Calculated properties

ScInTe3 (Cmc21), orbitals: In Sc Te
functional: r2SCAN+rVV10
calculated difference between the minimum direct gap and the fundamental band gap of the freestanding monolayer: 0.16 eV
monolayer ionization potential: 5.44 eV
ΔE_vac across an isolated layer: 0.00 eV
calculated band gap shift of the free-standing single layer relative to the bulk: 0.09 eV
2D magnetization M2D of a freestanding layer: 0 μB per nm²

orthorhombic SbAsSe3 (Pnma, no. 62)
functional: r2SCAN+D3
calculated difference between the minimum direct gap and the fundamental band gap of the freestanding monolayer: 0.24 eV
monolayer ionization potential: 5.30 eV
ΔE_vac across an isolated layer: 0.00 eV
calculated band gap shift of the free-standing single layer relative to the bulk: 0.37 eV
2D magnetization M2D of a freestanding layer: 0 μB per nm²